{"compound": "Ga3P2As", "space_group": "I-4m2", "method": "HSE06", "calculated E_gap [eV]": 2.16}
{"compound": "Mg2HgSTe2", "space_group": "Imm2", "method": "HISS", "calculated E_gap [eV]": 2.13}
{"compound": "monoclinic InGa2PSb2", "space_group": "Cm", "method": "r2SCAN", "calculated E_gap [eV]": 0.00}
{"compound": "Gd3NiAg2", "space_group": "P4/mmm", "method": "PBEsol+DMFT", "remark": "4f levels left out", "calculated E_gap [eV]": 0.00}
{"compound": "Na2ZnSiS4", "space_group": "I-4", "method": "DSH", "calculated E_gap [eV]": 5.35}
{"compound": "monoclinic Au3CuAg2", "space_group": "C2/m", "system": "+3% uniaxial deformation along [010], cell otherwise fixed", "method": "PBEsol+D3(BJ)", "calculated E_gap [eV]": 0.00}
{"compound": "rhombohedral ordered HgS0.8Te0.2", "space_group": "R3m", "method": "HISS+SOC", "calculated E_gap [eV]": 0.00}
{"compound": "tetragonal LiYS2", "space_group": "I41/amd", "system": "(001) plane strained biaxially by +0.8%", "method": "PBEsol", "calculated E_gap [eV]": 1.80}
{"compound": "V2CdCl6", "space_group": "C2/m", "method": "PBEsol+DMFT", "remark": "not the ground state", "calculated E_gap [eV]": 2.66}
{"compound": "CaCo3B2", "space_group": "P6/mmm", "method": "HSE06", "calculated E_gap [eV]": 0.00}
{"compound": "monoclinic K2BaCd2O4", "space_group": "C2/m", "method": "r²SCAN+rVV10", "calculated E_gap [eV]": 1.73}
{"compound": "tetragonal ZrWAg", "space_group": "P4/nmm", "method": "r2SCAN", "calculated E_gap [eV]": 0.00}
{"compound": "Lu3HfPd4", "space_group": "Cm", "system": "-0.8% uniaxial strain along [001]", "method": "r2SCAN", "calculated E_gap [eV]": 0.00}
{"compound": "monoclinic SbAsSe3", "space_group": "C2/m", "method": "r²SCAN+rVV10", "calculated E_gap [eV]": 0.44}
{"compound": "trigonal Mg3Cd2HgSe6", "space_group": "P3m1", "system": "cell parameters taken from Mg3Cd2HgS6", "method": "HSE06", "calculated E_gap [eV]": 1.83}
{"compound": "BaSnS3", "space_group": "C2/m", "method": "HSEsol", "calculated E_gap [eV]": 1.51}